1. hydroxylated monoclinic HfO$_2$(-111) surface carrying 2.3 terminal and 2.3 bridging OH per nm², modified by F substitution of OH at 3.1 per nm², recoil ejection of HfF from the surface, outward-normal kick to the whole HfF group, 5 Hf-O and 1 Hf-F bonds to the surface, Hf 1.85 Å below the highest atom, 1.31 nm² cell, 0 K: PBEsol on r2SCAN geometries (remark: not checked against measurements) frozen-atom removal energy (to take neutral HfF far away with every atom frozen) 20.24 eV
2. reconstructed amorphous SiO$_2$ with free OH after addition of HF at 5.5 per nm², recoil ejection of H from the surface, kick along the outward normal to the H atom and not to its ligands, which has 1 H-F bond to the surface or its ligands and lies 2.42 Å below the highest atom, 1.45 nm² cell at 0 K: r2SCAN+rVV10 on r2SCAN geometries (remark: not checked against measurements; a learned potential made the glass) frozen-atom removal energy (to take neutral H far away with every atom frozen) 6.06 eV
3. HBr-modified Ge(100) (3.1 HBr nm⁻² added to the bare p(2×2) buckled-dimer surface), recoil ejection of Br from the surface, outermost Br atom with 1 Br-Ge bond to the surface, recoil along the outward surface normal, 1.28 nm² cell, 0 K: RPBE on r2SCAN geometries (remark: the same calculation in r2SCAN missed its lab check on differences between elements' cohesive energies) frozen-atom removal energy (to take neutral Br far away with every atom frozen) 2.96 eV
4. amorphous Al$_2$O$_3$ bearing OH, reconstructed and then loaded with 3.6 HCl per square nanometre, recoil ejection of Cl from the surface, kick along the outward normal to the Cl atom, which has no covalent bonds to the surface and is outermost, 1.11 nm² cell at 0 K: r2SCAN+rVV10 on r2SCAN geometries (remark: not checked against measurements; it's an ion on the surface but leaves neutral, so this includes moving an electron; a learned potential made the glass) frozen-atom removal energy (to take neutral Cl far away with every atom frozen) 5.56 eV
5. pristine Cu(111) after an uptake of 1.5 N atoms nm⁻², recoil ejection of N from the surface, primary knock-on atom N in the topmost position, 3 N–Cu bonds to the slab, directed along the normal toward vacuum, 0.66 nm² cell, 0 K: PBEsol on r2SCAN geometries (remark: the same calculation in r2SCAN missed its lab check on differences between elements' cohesive energies) frozen-atom removal energy (to take neutral N far away with every atom frozen) 4.36 eV